Relaxed structures from a DFT study of rock-salt MgO with 4 Be for Mg in 16 formula units; one quasi-random cell, (111) film at -2% biaxial strain

They can include metastable forms, forms that only their symmetry keeps from distorting, and reference structures, such as a clean host or a free molecule. Many lattices were held, and may come from another functional. Learned potentials proposed many of the starting structures, and made any amorphous part.

A crystal, started in the rock salt structure (4 Be, 12 Mg and 16 O atoms), loosely relaxed in PBEsol while clamped as a (111) film:
32
Lattice="4.1782 4.1845 4.1378 4.2105 4.2167 -4.1687 -4.0174 4.0442 -4.1591" pbc="T T T"
O 0.34 8.253 -6.406
Be 1.89 7.856 -6.043
O 2.23 8.266 -4.531
O 0.148 6.125 -4.346
Mg 2.318 6.241 -4.186
Mg 0.237 8.24 -4.223
Mg 2.317 10.276 -4.249
O 2.435 4.185 -4.128
Mg -1.964 6.081 -4.119
Be 4.177 12.014 -3.812
Mg 4.33 6.352 -2.159
O 0.341 8.233 -2.211
O -1.877 2.123 -2.099
Mg 0.179 2.085 -2.053
O 0.268 4.154 -2.15
Mg 2.246 4.17 -2.069
Mg 0.1 6.139 -2.148
O 2.213 6.381 -2.115
O 4.397 8.461 -2.097
O 2.433 10.335 -2.123
Be 3.909 9.908 -1.778
Be 1.792 7.92 -1.687
O 2.196 8.236 -0.202
Mg 0.1 4.181 -0.05
O 0.157 6.26 -0.069
O 4.304 6.264 -0.064
O 0.097 2.187 -0.013
O 2.231 4.215 -0.042
Mg 2.206 6.234 0.041
Mg 4.265 8.259 0.005
O 2.145 2.227 2.031
Mg 2.241 4.234 2.068

A crystal, started in the rock salt structure (4 Be, 12 Mg and 16 O atoms), relaxed in PBEsol while clamped as a (111) film:
32
Lattice="4.1925 4.1413 4.2742 4.2153 4.2023 -4.1233 -4.0222 4.0586 -4.2045" pbc="T T T"
Be 0.588 6.801 -6.681
O 2.026 6.287 -6.264
O 0.18 8.166 -6.126
O 2.213 10.183 -6.102
Be 2.453 8.583 -5.758
O 2.229 8.288 -4.196
O 1.966 4.136 -4.11
Mg -0.01 4.16 -4.089
O 4.21 6.08 -4.114
Mg 2.09 6.179 -4.061
Mg 0.161 8.187 -4.052
O 0.056 6.184 -3.954
Mg 4.242 8.31 -3.973
O 4.343 10.453 -3.908
Mg -0.114 2.089 -2.091
Mg 2.174 4.063 -2.052
O -0.163 4.113 -1.963
O 2.128 6.053 -2.004
Mg 4.153 6.118 -1.989
O 4.11 8.196 -1.963
Mg 0.132 6.231 -1.946
Mg 6.186 8.361 -1.872
Be 2.644 8.725 -1.725
Be 0.498 8.519 -0.391
O 2.113 8.294 -0.225
Mg 2.159 6.2 -0.008
Mg 2.092 2.11 0.117
O 2.043 4.103 0.125
O 4.157 6.207 0.148
Mg 6.262 6.3 0.22
O 6.18 6.158 2.242
O 4.019 4.193 2.319
